the reaction H2O2* → OOH* + H* on Rh(111) precovered with 1.9 (MeCp) per nm², 1.57 nm² cell by RPBE//rev-vdW-DF2 (remark: an adsorbed state may be short-lived) -> reverse activation barrier from the separately adsorbed products 0.69 eV